Computed values

Compound	Space group	System	Method	Remark	Result
a-InZnO (In:Zn = 1:2)	-	Zn atom (bonded to 4 O; 3.86 Å from the defect) at interstitial H (charge -1; as H on metal; nearest metals Zn at 1.6 Å, In at 1.8 Å, Zn at 2.3 Å, Zn at 3.3 Å and In at 3.4 Å)	r2SCAN	not checked against measurements; a learned potential made the glass; usually not the lowest form at this charge; without the cell's charged background, about 0.2 eV higher per unit of positive charge; with the core hole its sign may differ	initial-state Zn 1s binding energy relative to the average for zinc in the defect-free film -0.09 eV; ΔEB(Zn 1s, initial state) with respect to the same site in the defect-free cell -0.19 eV
uncoated rutile-phase TiO2(110)	-	ordered monolayer of the amine C6H7N (R-NH2 → RNH2*, R = phenyl), 5.23 molecules per square nanometre, with 2 in the computational cell	r2SCAN+rVV10 on rev-vdW-DF2 geometries	this kind of calculation missed its lab check; sensitive to the slab's thickness; such changes were mostly too negative; not every molecule is bonded to the surface	WF shift vs. uncoated substrate (flat-band vacuum-level step) -0.64 eV
tetragonal SrTiO3	-	Ag substituting for Ti (AgTi), N↑ − N↓ equivalent to 0 μB at q = +1 and 1 μB at q = 0	DD-r2SCAN	the same atoms are lower as another defect; one charge is never the lowest (negative U); depends on the cell's size; may include a distortion of the host itself	charge-state transition level (0/1+) referenced to the VBM 1.13 eV; charge-state transition level (0/1+) under the CBM 2.62 eV
single Br atom inserted into amorphous TiSi	-	in one cell, at the highest saddle of the easiest endless path, with nearby atoms Ti 2.40, Ti 2.42, Ti 2.47, Ti 2.68, Ti 3.00 Å away, without zero-point energy	r2SCAN	not checked against measurements; a saddle's energy may be too low, if the glass itself settled; for H in metallic glasses such barriers are mostly above the measured ones; a learned potential made the glass	activation energy for permeation per atom relative to Br2 gas 3.78 eV
α-cristobalite SiO2(101) with 4.9 Q3 silanols (single Si-OH) per nm²	-	reaction O-VO(OiPr)2* → O-VHO(OiPr)* + Me2C=O (β-hydride elimination; following O-H* + VO(OiPr)3 → O-VO(OiPr)2* + iPrOH; the grafted V is bonded to one O of the surface), lateral cell area of 1.63 nm²	RPBE//r2SCAN+rVV10	not checked against measurements	forward activation energy 2.21 eV; reverse activation barrier measured from the adsorbed final state 0.34 eV; overall reaction barrier, maximum energy rise from any state to a subsequent state, including product desorption 2.21 eV
amorphous In-Ga oxide (In:Ga = 2:1)	-	Ga atom (neighbours O at 1.82, 1.82, 1.85 and 1.95 Å; nearest metal In at 3.04 Å; 3.04 Å from the defect) at interstitial H (charge +1; as a hydroxyl; nearest metals In at 2.5 Å, In at 2.5 Å, In at 2.6 Å, In at 2.9 Å and Ga at 3.0 Å)	LAK on r2SCAN geometries	such values missed their lab check; a learned potential made the glass	C_Q(⁷¹Ga) -25.8 MHz; quadrupolar asymmetry 0.73
amorphous indium gallium zinc oxide with an atomic ratio of In:Ga:Zn = 2:3:1	-	O atom (bonded to 3 In and 1 Zn; 2.97 Å from the defect) at an O vacancy holding one H (charge -1; as H on metal; the missing O was bonded to 3 In; nearest metals In at 1.8 Å, In at 2.3 Å, In at 2.5 Å, Zn at 2.9 Å and Ga at 3.0 Å)	r2SCAN	such values missed their lab check; a learned potential made the glass; metals trap two of the electrons, and in HSE06 such forms are almost never as stable as charge +1	C_Q(¹⁷O) -3.07 MHz; quadrupolar asymmetry 0.14
the reaction Ru(cyclo[CCHCHCHCH])* → Ru* + cyclo[CCHCHCHCH]* on Al/Ru-terminated RuAl(110)	-	-	optB88-vdW//rev-vdW-DF2	this method puts whole depositions too far uphill; an adsorbate's ring lies on the surface, and has nearly left its metal	reaction energy with each species adsorbed separately 0.97 eV
baddeleyite (ZrO2)	-	Ti–Y defect pair (TiZr–YZr), most stable geometry for each charge state	HSE06	not checked against measurements	formation energy change ΔE_form at the VBM for defect charge -1 and a -1.5% hydrostatic change in cell volume 45 meV; formation energy change ΔE_form at the VBM for defect charge -1 and a +1.5% hydrostatic change in cell volume -39 meV; formation enthalpy change of the defect in charge state -1 with -2% equibiaxial strain in the (001) plane, Fermi energy at the valence-band edge 43 meV; formation enthalpy change of the defect in charge state -1 with +2% equibiaxial strain in the (001) plane, Fermi energy at the valence-band edge -42 meV; ΔEf (q = -1, EF = E_VBM) at -1% strain under uniaxial stress along [100] 43 meV; ΔEf (q = -1, EF = E_VBM) at +1% strain under uniaxial stress along [100] -42 meV
N-doped Pca2₁ ZrO2 with N substituting on 3.12% of the anion sublattice and compensating O vacancies on 1.56% of O sites	-	epitaxially constrained to the polar phase's -2% biaxially strained (001) plane, in its own most stable orientation, Zr32O61N2 cell	PBEsol	not checked against measurements	shortest lattice parameter of the pseudocubic cell 4.953 angstrom; intermediate pseudo-cubic cell parameter 5.146 angstrom; maximum pseudocubic lattice parameter 5.277 angstrom
oxidative addition Ir(acac)(cod)(g) + SiH2Cl2(g) → IrH(SiHCl2)(acac)(cod)(g)	-	acac: acetylacetonate, cod: 1,5-cyclooctadiene	PW6B95-D3(BJ)//ωB97X-D3(BJ)	the same calculation in ωB97M-V missed its lab check on transition metals' reaction enthalpies	enthalpy change from reactants to products at 298 K -69.3 kJ/mol
acid hydrolysis of the In–Sb bond in the InSb cluster model InCl2(H2O)-SbH2 by aqueous H3O⁺	-	reactants plus 3 explicit H2O, etchant conc. 1 M, hydrolysis route	r2SCAN-D4/SMD//B3LYP-D4	this method missed its lab check; the change with temperature is unreliable; the metal has fewer neighbors than in many solids, so may react far more easily than its film; the metal may hold too few waters; ωB97M-V's barriers on metals are below measured ones	lg(k/s⁻¹) per bond from Eyring theory at 80 °C and c(etchant) = 1 mol/L -3.1; lg(k/s⁻¹) per bond from Eyring theory at 160 °C and c(etchant) = 1 mol/L -2.0
RuTi	Pm-3m, no. 221	one F atom captured by the Ti monovacancy	r2SCAN	not checked against measurements	base-10 logarithm of the number of vacancies per host atom needed to bind half of the fluorine atoms at 100 °C -31.3; base-10 logarithm of the number of vacancies per host atom needed to bind half of the fluorine atoms at 400 °C -17.7; base-10 logarithm of the number of vacancies per host atom needed to bind half of the fluorine atoms at 800 °C -11.4
a-InZnO (In:Zn = 1:3)	-	O atom (bonded to 4 Zn at 1.89 to 2.08 Å), defect-free, melt-quenched sample 5	r2SCAN with semicore states	such values missed their lab check; a learned potential made the glass	C_Q(¹⁷O) 2.45 MHz
reaction Ni(tmeda)Cl2* → Ni(tmeda)Cl* + Cl* on Ni/Si-terminated NiSi(111) precovered with 2.6 N(CH3)2 per nm²	-	1.54 nm² cell, tmeda: tetramethylethylenediamine	RPBE//rev-vdW-DF2	an adsorbed state may be short-lived; the barrier may be too high, as the path starts above the reactants' lowest state; may be bound too weakly, as this method favours another spin; the reactant is unbound in this method, so this means little	ETS − EIS, with the adsorbed reactant as initial state 1.72 eV
the gas-phase dissociative electron attachment e⁻ + PdCl2(cod) → PdCl(cod)⁻ (rearranged) + Cl	-	cod: 1,5-cyclooctadiene	PBE0-D3(BJ)//ωB97X-D3(BJ)	not checked against measurements	thermochemical threshold at 0 K 1.09 eV
H_i in a-In2O3	-	-	HISS + transition-state theory with r2SCAN prefactors	a learned potential made the glass; the activation energy is too high, to judge by measurements	standard deviation over samples of the activation energy of the defect's diffusivity at charge +1, 100 to 400 °C 0.16 eV
SiH3SiH2 adsorbed on Si-terminated IrSi(011) (axes b < a < c) precovered with 4.4 PF3 per nm²	-	lateral cell area: 1.57 nm²	rev-vdW-DF2	the surface itself rearranges; a bond is so stretched that an adsorbate may be little more than its pieces	shortest adsorbate-to-substrate Si–Ir bond distance 2.31 angstrom; shortest silicon-silicon bond from adsorbate to surface 2.56 angstrom; shortest adsorbate-to-substrate H–Si bond distance 1.68 angstrom; largest Si-H bond length inside the adsorbate 1.66 angstrom
amorphous indium gallium zinc oxide with an atomic ratio of In:Ga:Zn = 1:3:2	-	O atom (neighbours Ga at 1.87 Å (which has 4 O), Zn at 2.02 Å (5 O), Zn at 2.04 Å (4 O)), defect-free, melt-quenched sample 7, broadened by 1 eV, energy scale aligned to the experimental peak of ZnO	r2SCAN with a full core hole	not checked against measurements; a learned potential made the glass	peak absorption cross section at the oxygen K edge (1st peak out of 6) 1.34 Mb; O K-edge XAS intensity at the top of peak 2 of 6 (as a cross section) 0.74 Mb; peak absorption cross section σ_peak at the oxygen K edge (3rd peak out of 6) 0.61 Mb; O K-edge XAS intensity at the top of peak 4 of 6 (as a cross section) 0.56 Mb; O K-edge XAS intensity at the top of peak 5 of 6 (as a cross section) 0.46 Mb; O K-edge XAS intensity at the top of peak 6 of 6 (as a cross section) 0.46 Mb
otherwise H-passivated (110) surface of Ge	-	band of the antisymmetric B-H stretch of BH2 bonded to two Ge (one mode per cell) at the reacting site after the step B2H6(g) → BH3* + BH3(g) (at two bonded surface atoms (bare Ge and bare Ge)), A_cell = 1.4 nm²	rev-vdW-DF2	the product may have lower forms	harmonic wavenumber 2591 cm-1
a-InGaO (In:Ga = 1:2)	-	O atom (bonded to 2 In and 2 Ga at 1.90 to 2.36 Å), defect-free, melt-quenched sample 6	r2SCAN with semicore states	such values missed their lab check; a learned potential made the glass	C_Q(¹⁷O) 2.01 MHz
Si–O bond cleavage in Si(OH)3-OSi(CH3)3 (silylated oxide or low-k film cluster model) by OH⁻ in aqueous solution	-	1 M etchant, 3 more waters treated explicitly, associative channel	ωB97M-V/SMD//B3LYP-D4	this method missed its lab check	gas-phase electronic term ΔE‡_gas of the Gibbs energy of activation at 25 °C 23.0 kJ/mol; implicit solvation contribution to the free energy barrier at 25 °C 28.0 kJ/mol; vibrational zero-point term in the activation Gibbs energy at T = 25 °C -2.6 kJ/mol; thermal enthalpy correction to ΔG‡ (excluding ZPE) at 25 °C -1.8 kJ/mol; entropic component of the activation free energy (−TΔS, 25 °C) 3.2 kJ/mol
Nb_5 cluster on the clean Ti-terminated TiN(111) surface	-	before reaction with the surface	r2SCAN+rVV10	this method missed its lab check; the program warned about an electronic state; the slab's magnetism may be an artefact	heaped or upright minus flat-lying energy difference 1.02 eV
perovskite SrZrO3 with 1 Ga for Zr and 1 interstitial H in 8 formula units	-	lowest arrangement found, stress-free, space group P1, pseudocubic axes a ≤ b ≤ c, single domain at 0 K and fixed strain	PBEsol	the same calculation in r2SCAN+rVV10 missed its lab check; the cell is polar, so this may be a frozen ferroelectric's response	average static dielectric constant 34.7; a-axis static dielectric constant 31.6; static κ along the b axis 33.1; static relative permittivity along the c axis 39.5